With r2SCAN+rVV10, we obtain for the reaction Ge-O-H* + SiH3(NiPr2) → Ge-O-SiH3* + HNiPr2 (next cycle's ligand exchange; following O-H* + GeCl4 → O-GeCl3* + HCl and then O-GeCl3* + H2O → O-GeCl2(OH)* + HCl and then O-GeCl2(OH)* + H2O → O-GeCl(OH)2* + HCl and then O-GeCl(OH)2* + H2O → O-Ge(OH)3* + HCl; the grafted Ge is bonded to one O of the surface) on α-cristobalite SiO₂(101) with a single-silanol density of 4.9 nm⁻² (1.63 nm² supercell) a highest occupied level of the slab relative to the vacuum level before the reaction of -8.07 eV, a lowest unoccupied eigenvalue of the slab prior to the step (E_vac = 0) of -1.61 eV, an energy of the slab's highest occupied state with respect to vacuum after reaction and desorption of any gaseous byproduct of -7.90 eV and a vacuum-aligned lowest empty level of the slab after reaction and purge of any gaseous product of -1.88 eV.
With LAK with a full core hole on r2SCAN geometries, we obtain for an O atom (neighbours In at 2.10 Å (which has 5 O), In at 2.18 Å (5 O), In at 2.33 Å (6 O)) in amorphous In-Zn-O with In:Zn = 5:1 (quenched configuration 1, free of defects, after an energy-lowering rearrangement, broadening width 1 eV, measured ZnO peak used as the energy calibration standard) (remark: not checked against measurements; a learned potential made the glass) an O K-edge σ_abs at peak 1 of 3 of 1.02 Mb, an O K-edge XAS peak cross-section (peak 2 of 3) of 0.62 Mb and an O K-edge absorption cross section at the 3rd of 3 peaks of 0.37 Mb.
Calculations on an O atom (bonded to 4 Zn; 3.69 Å from the defect) at interstitial H (charge +1; as a hydroxyl; nearest metals Ga at 2.5 Å, Zn at 2.6 Å, Zn at 2.9 Å, Zn at 2.9 Å and Zn at 3.0 Å) in amorphous Ga-Zn-O with Ga:Zn = 1:5 with LAK on r2SCAN geometries (remark: such values missed their lab check; a learned potential made the glass; the sign means little, as η is near 1) yield a ¹⁷O quadrupolar coupling constant C_Q of 2.02 MHz.
With r2SCAN, we obtain for a substitutional silicon impurity at the germanium site neighboring a substitutional silicon impurity at the germanium site in quartz-type germanium dioxide (charge 0, C1 symmetry, local vibrational mode: the 13th highest of 16, in a phonon gap) a fractional contribution to the mode's kinetic energy from the larger contributor of 2 oxygen atoms 1.62 Å from the defect's silicon of 0.23, a fraction of the mode's kinetic energy on an O atom 1.63 Å from the defect's Si (largest fraction among 4 such atoms) of 0.15, a proportion of the vibrational mode's kinetic energy carried by an O neighbour 1.63 Å away from the Si of the defect (2nd greatest share of 4 such neighbours) of 0.14, a KE(O)/KE(mode) for O at 1.62 Å from defect Si (lower ratio of 2 such atoms) of 0.10, a fractional contribution to the mode's kinetic energy from the 3rd largest contributor of 4 oxygen atoms 1.63 Å from the defect's silicon of 0.09 and a mode kinetic energy fraction on the second of the defect's two Si atoms of 0.09.
With PBEsol, we obtain for O diffusion along the Σ3 (112)[1-10] symmetric tilt grain boundary in bcc Nb (remark: the same calculation in r2SCAN missed its lab check) a barrier to interstitial diffusion of O along [11̄0] of 1.53 eV and a barrier to interstitial diffusion of O along [111̄] of 1.53 eV.
Calculations on the band of the skeletal bend at CH bonded to two C and Ru (mixed with the bend of CH bonded to two C and Ru; skeletal bend at Ru bonded to two C and 9 Ru; the 2nd highest in wavenumber of 3 such; one mode per cell) at the reacting site after the step RuCp2 → Ru(C5H5)* + C5H5* on bare Ru(0001) surface (cell area 1.0 nm²) with rev-vdW-DF2 (remark: not checked against measurements; the product may have lower forms) yield an integrated IR absorption intensity per cell, polarised along the surface normal of 0.0 km/mol.
With BEEF-vdW on rescaled rev-vdW-DF2 geometries, we obtain for phosphorus outdiffusion at silicon-terminated tetragonal MoSi₂(112) (1.2 P atoms/nm², from the lowest-energy site at a depth of 2.15–4.3 Å to the lowest-energy site within 2.15 Å below the surface) (remark: not checked against measurements; metastable, as a structure with a displaced host atom lies over 1 eV lower; the saddle leads to a state with a displaced host atom; not the effective barrier, as the route passes a lower minimum that would trap the atom) an energy of the saddle point relative to the starting site, without zero-point energy of 0.15 eV.
Calculations on a Zn atom (bonded to 4 O at 1.92 to 2.04 Å) in amorphous In-Zn-O with In:Zn = 2:1 (non-defective cell, melt-quench realization 5) with LAK on r2SCAN geometries (remark: such values missed their lab check; a learned potential made the glass) yield a ⁶⁷Zn C_Q of 18.1 MHz.